DFT results

Compound & Symmetry & measured & Theory & Remark & Formation energy [eV per atom] \\
\hline
kesterite-type Cu$_2$ZnSnSe$_4$ & - & formation enthalpy -0.50773 eV/atom (298 K, calorimetry from elements) & r2SCAN+rVV10 & doubtful: it includes the strain energy of another functional's geometry & -0.46 \\
TiAu$_8$ & I4/mmm, #139 & - & HSE06 & doubtful: it includes the strain energy of another functional's geometry & -0.07 \\
CsNa$_2$Bi & R$\bar{3}$m, #166 & - & PBEsol & - & -0.37 \\
Cu5Co2Ni5 & C2/m & - & PET-OMat-S (machine-learned potential) & - & 0.06 \\
Rh$_3$PtCu$_4$ & P2/m, #10 & - & optPBE-vdW & doubtful: it includes the strain energy of another functional's geometry & 0.01 \\
Ti$_3$VTe$_6$ & R$\bar{3}$, #148 & - & PBEsol & - & -0.67 \\
ordered Hg$_{0.25}$Cd$_{0.75}$Se$_{0.25}$Te$_{0.75}$ & Cm, #8 & - & HSE06 & - & -0.54 \\
HfNbO4 & I-4m2 & - & LDA & doubtful: it includes the strain energy of another functional's geometry & -3.43 \\
potassium hexachlororuthenate(IV) (K2RuCl6) & P-3m1 & - & LDA & doubtful: it includes the strain energy of another functional's geometry & -1.37 \\
TiReS$_3$Se & R3m, #160 & - & LDA & - & -0.91 \\
Sr$_2$CuWO$_6$ & C2/m, #12 & - & mBEEF & doubtful: it includes the strain energy of another functional's geometry & -2.48 \\
ordered CuGaS$_{1.5}$Te$_{0.5}$ & C2, #5 & - & PBEsol & - & -0.49 \\
SrZn$_5$Bi$_4$ & P$\bar{3}$m1, #164 & - & SevenNet-l3i5 (machine-learned potential) & - & -0.09 \\
Sr2RuZnO6 & I4/m & - & WC & doubtful: it includes the strain energy of another functional's geometry & -1.93 \\
Pd$_2$AuCuSn$_4$ & P$\bar{3}$1m, #162 & - & vdW-DF3-opt2 & doubtful: it includes the strain energy of another functional's geometry & -0.30 \\
Sc2Pt8Bi & P4/mmm & - & r2SCAN & - & -0.85 \\
In2Sb4N3P3 & P3m1 & - & PET-OMat-S (machine-learned potential) & doubtful: it includes the strain energy of another functional's geometry & 0.33 \\
K2ZnS2 & Ibam & - & PBEsol & - & -1.10 \\
Mn6NiAl & Pm-3 & - & LDA & doubtful: it includes the strain energy of another functional's geometry & 0.67 \\
Ti2CrN3 & I4/mmm & - & MACE-MPA-0 (machine-learned potential) & - & -1.35 \\
Mg4Pt2PdIn & R-3m & - & PET-OMat-S (machine-learned potential) & - & -0.63 \\
SnZrSe$_2$Te$_2$ & C2/m, #12 & - & optB88-vdW & - & -0.68 \\
WO$_2$ & I4$_1$/amd, #141 & WO2 (monoclinic, P21/c): formation enthalpy -589.5 kJ/mol (298 K) & rMS-RPBEl & - & -1.44 \\
Pd$_2$HfGe$_2$ & I4/mmm, #139 & - & MS2 & doubtful: it includes the strain energy of another functional's geometry & -0.52 \\